Computed values

Ga6ScHf2La3 (space group Cmmm) by PBEsol (remark: doubtful: it relaxed to a cell whose proportions differ from the given one's by over 8%) -> energy of formation -0.50 eV/atom
CaIrO3-type MgGeO3 by MACE-MPA-0+D3(BJ) (machine-learned potential) -> energy of formation -2.26 eV/atom; vs experimental value: MgGeO3 (phase not stated): formation enthalpy = -1208.3 kJ/mol (298 K)
CaO4 (space group P2/m) by r²SCAN+D3(BJ) -> energy of formation -1.06 eV/atom
GeSi4C5 (space group Imm2) by r²SCAN -> energy of formation -0.22 eV/atom
Ge2Bi2S5 (space group P-3m1) by r²SCAN+rVV10 -> energy of formation -0.36 eV/atom
Al2In3As3P2 (space group Cm) by r²SCAN -> energy of formation -0.49 eV/atom
InMgSrK (space group F-43m) by HSE06 (remark: doubtful: it includes the strain energy of another functional's geometry) -> energy of formation 0.02 eV/atom
SnPbSSe (space group R-3m) by r²SCAN -> energy of formation -0.54 eV/atom
InScLuMg (space group F-43m) by r²SCAN+rVV10 -> energy of formation -0.35 eV/atom
Al4Se4BrClI2 (space group P1) by r²SCAN+D3(BJ) -> energy of formation -1.14 eV/atom
Bi2Ag2RbCs3 (space group Pm) by r²SCAN+rVV10 (remark: doubtful: it includes the strain energy of another functional's geometry) -> energy of formation -0.41 eV/atom
Pb3Se2Te (space group C2/c) by AM05 (remark: doubtful: it includes the strain energy of another functional's geometry) -> energy of formation -0.47 eV/atom
HgFeZr2 (space group P4/mmm) by PBEsol -> energy of formation -0.24 eV/atom
ZnAgRbO2 (space group I4mm) by PBEsol -> energy of formation -0.74 eV/atom
SnZnZrAl (space group Pmmm) by r²SCAN+D3(BJ)-ATM -> energy of formation -0.33 eV/atom
Au2AgY (space group P4/mmm) by optB86b-vdW -> energy of formation -0.48 eV/atom
ZrCaP (space group P4/nmm) by HSE06 (remark: doubtful: it includes the strain energy of another functional's geometry) -> energy of formation -1.02 eV/atom
Ni2Fe4Ti3Hf3 (space group I4/mmm) by PBEsol -> energy of formation -0.36 eV/atom
Al2Ga3LuP6 (space group P3m1) by LDA -> energy of formation -0.51 eV/atom
Y4N2Br5Cl (space group Cm) by PET-OMAD-S (machine-learned potential) -> energy of formation -2.06 eV/atom
Bi2Au2Ba (space group P21/m) by PBEsol -> energy of formation -0.54 eV/atom
Zn4SSeTe2 (space group P3m1) by PBEsol -> energy of formation -0.52 eV/atom
C2GeSi (space group P3m1) by PET-MAD-S 1.6 (machine-learned potential) -> energy of formation 0.71 eV/atom
Pd5Ge (space group C2/m) by PBEsol -> energy of formation -0.30 eV/atom